DFT results

We ran DFT (PBEsol) on trigonal Sn₃SSe₂ in P3̄m1 and found that its heat of formation is -0.45 eV per atom.
When hexagonal CdSc₂SnO₆ in P6̄m2 is calculated with DFT (PBEsol) (remark: doubtful: it includes the strain energy of another functional's geometry), the heat of formation is -2.30 eV per atom.
We ran DFT (PBEsol) on trigonal NiAuCo₂In₂ in P3m1 and found that its heat of formation is 0.05 eV per atom.
We ran MACE-MPA-0 (machine-learned potential) on orthorhombic IrCu in Cmmm and found that its heat of formation is 0.19 eV per atom.
When tetragonal Zr₂TiN₂O in I4/mmm is calculated with DFT (PBEsol), the heat of formation is -2.11 eV per atom.
When trigonal GeBi₃SbTe₇ in P3m1 is calculated with rev-vdW-DF2, the heat of formation is -0.18 eV per atom.
When rhombohedral ScGa₂AlO₆ in R3 is calculated with DFT (LDA), the heat of formation is -2.89 eV per atom.
We ran DFT (r2SCAN) on monoclinic PtPdGeSi in P2₁ (remark: doubtful: it includes the strain energy of another functional's geometry) and found that its heat of formation is -0.38 eV per atom.
We ran r²SCAN+rVV10 on WMo3O12 in Pm (remark: doubtful: it includes the strain energy of another functional's geometry) and found that its heat of formation is -2.10 eV per atom.
We ran DFT (PBE) on tetragonal LuBiTi₂O₆ in P4/mmm (remark: doubtful: it includes the strain energy of another functional's geometry) and found that its heat of formation is -2.45 eV per atom.
We ran DFT (LDA) on trigonal TaSn₂S₄Se₂ in P3̄m1 (remark: doubtful: it includes the strain energy of another functional's geometry) and found that its heat of formation is -0.60 eV per atom.
We ran DFT (PBEsol) on cubic ordered GaSb₀.₂₅P₀.₇₅ in P4̄3m and found that its heat of formation is -0.27 eV per atom.
We ran DFT (PBE) on rhombohedral Li₂VBiO₆ in R3 (remark: doubtful: it includes the strain energy of another functional's geometry) and found that its heat of formation is -1.70 eV per atom.
We ran DFT (r2SCAN) on trigonal BaSr₂Ti₃O₉ in P3̄m1 and found that its heat of formation is -3.48 eV per atom.
We ran PBE+rVV10L on trigonal GaB₃As₄ in P3m1 (remark: doubtful: it includes the strain energy of another functional's geometry) and found that its heat of formation is 0.09 eV per atom.
When tetragonal Ba₂NbZrO₆ in P4/mmm is calculated with DFT (LDA) (remark: doubtful: it includes the strain energy of another functional's geometry), the heat of formation is -3.43 eV per atom.
We ran PET-OMat-S (machine-learned potential) on tetragonal VGeSi in I4mm and found that its heat of formation is -0.22 eV per atom.
We ran DFT (PBE) on cubic ordered LiMg₀.₅Cd₀.₅ in Fm3̄m and found that its heat of formation is -0.18 eV per atom.
When orthorhombic ordered Sc₀.₇₅Ga₀.₂₅N in Pmmm is calculated with MACE-MPA-0 (machine-learned potential), the heat of formation is -1.44 eV per atom.
In experiments on BiF3 (Fm-3m), the formation enthalpy is -910.4 kJ/mol, or -2.359 eV/atom (cubic, 298 K). When cubic BiF₃ is calculated with PET-MAD-S 1.6+D3(BJ) (machine-learned potential), the heat of formation is -2.46 eV per atom.
When orthorhombic LaRe₂SiC in Cmcm is calculated with PET-OMat-S (machine-learned potential), the heat of formation is -0.43 eV per atom.
When BaAl2ZrS6 in I-42m is calculated with DFT (PBE), the heat of formation is -1.17 eV per atom.
We ran DFT (LDA) on hexagonal NaC₁₂ in P6/mmm and found that its heat of formation is 0.00 eV per atom.
When AuLaO2 in P63/mmc is calculated with DFT (PBE), the heat of formation is -2.24 eV per atom.